Simulation summary

crystal; symmetry; case; theory; remark; result
BaHfAl4; #216; -; LAK; -; density of states within about 0.2 eV of the Fermi level 0.659 states/eV per atom
GaAlNSb; #25; -; PBE; -; formation energy -0.1 eV/atom
In4Ga2P3Sb3; #8; -; PBE; -; calculated band gap 0.0 eV
MnFe2CoB2; #8; -0.8% isotropic strain within the (001) plane; SevenNet-0 (machine-learned potential); -; "energy relative to the unstrained cell 1.211 meV/atom; mean in-plane stress, positive in tension -2.756 GPa"
LiFe6Ga4; #166; -; PBEsol; -; "lattice constant a 4.990 Å; lattice constant c 19.39 Å; density 7.398 g/cm³; mean distance to the nearest neighbour 2.428 Å; shortest distance from Fe to its first shell of neighbours 2.414 Å; longest distance from Fe to its first shell of neighbours 2.695 Å"
FeCoNi2; #51; +1.6% isotropic strain within the (001) plane; PBEsol; -; "density of states within about 0.2 eV of the Fermi level 0.740 states/eV per atom; spin polarisation near the Fermi level -54.94 %; largest spin moment on one atom 2.712 μB; mean in-plane stress, positive in tension 6.857 GPa"
AgBiPCl; -; sheet, isotropic in-plane strain of +2%; PBEsol; doubtful; electron affinity 3.9 eV
tetragonal dimolybdenum nitride; -; -; PBE; -; density of states within about 0.2 eV of the Fermi level 0.675 states/eV per atom